| crystal | case | method | remark | result |
|---|---|---|---|---|
| reaction ZnCl₂(thf)(g) + e⁻ → ZnCl(thf)(g) + Cl⁻(g) | thf: tetrahydrofuran | ωB97M-V//ωB97X-D3(BJ) | not checked against measurements | E_th (thermochemical, 0 K) 1.08 eV |
| In-Ga-Zn oxide (amorphous, 1:1:4 metal atomic ratio) | In atom (with a share of the trapped electrons; neighbours O at 2.14 and 2.20 Å; nearest metal Zn at 2.62 Å; 3.81 Å from the defect) at an O vacancy holding one H (charge -1; as H on metal; the missing O was bonded to 1 Ga and 2 Zn; nearest metals Ga at 1.9 Å, Zn at 2.0 Å, Zn at 2.5 Å, Zn at 3.5 Å and Zn at 3.6 Å) | LAK on r²SCAN geometries | such values missed their lab check, which had only other elements; a learned potential made the glass; metals trap two of the electrons, and in HSE06 such forms are almost never as stable as charge +1; includes a lasting rearrangement of the glass | ¹¹⁵In quadrupolar coupling constant C_Q 467 MHz; electric field gradient asymmetry parameter 0.78 |
| the aqueous oxidation of the Ge-H bond of GeH(SiH3)(OH)-H (a cluster model of SiGe) by HO2⁻ | 3 further explicit waters, etchant at 1 mol/L, an alternative to the lowest path found, one-step oxidation | r²SCAN-D4/SMD//B3LYP-D4 | this method missed its lab check; ωB97M-V's barriers for Ge and SiGe are far above those from measured etch rates | ΔG‡ at 25 °C (maximum rise in G from the reactants or any prior minimum) 68.3 kJ/mol |
| two-atom system of uncharged Cd and Cs in free space | lowest state identified, atoms colliding head-on, vs. initial relative kinetic energy | scalar-relativistic LDA | not checked against measurements | turning-point distance for a collision energy of 1000 eV 0.732 angstrom; turning-point distance for a collision energy of 3000 eV 0.529 angstrom |